SnIn2Se4 (R-3m), R-3m order with 40% unlike pairs | SG4 | density of states within about 0.4 eV of the Fermi level: 0.152 states/eV per atom
Mn2RuGa (P4/mmm), at 8 GPa | LDA | density of states within about 0.4 eV of the Fermi level: 0.807 states/eV per atom | largest spin moment on one atom: 2.652 μB
NiRu₅Si₆ (C2/m, monoclinic), -2% uniaxial strain along [010] | r2SCAN | density of states within about 0.4 eV of the Fermi level: 0.414 states/eV per atom | energy relative to the unstrained cell: 3.148 meV/atom | uniaxial stress, positive in tension: -3.600 GPa
AuNNi₃ (Pm3̄m, cubic) | vdW-DF-C09 | density of states within about 0.4 eV of the Fermi level: 1.162 states/eV per atom
AgS₄SnTi (Imma, orthorhombic), +2% uniaxial strain along [001], other dimensions held | PBEsol | density of states within about 0.4 eV of the Fermi level: 0.325 states/eV per atom | energy relative to the unstrained cell: 2.473 meV/atom | uniaxial stress, positive in tension: 2.217 GPa
AgAuSn₄ (P4/mmm, tetragonal) | LDA | density of states within about 0.4 eV of the Fermi level: 0.504 states/eV per atom
Al₂C₄Hf₅Nb (P3m1, trigonal), on the lattice of Ti5NbAl2C4 | PBEsol | density of states within about 0.4 eV of the Fermi level: 0.286 states/eV per atom
HfN₄VZr₂ (C2, monoclinic), spins ferromagnetic | HSE06 | density of states within about 0.4 eV of the Fermi level: 0.202 states/eV per atom | spin polarisation near the Fermi level: -12.02 % | largest spin moment on one atom: 2.125 μB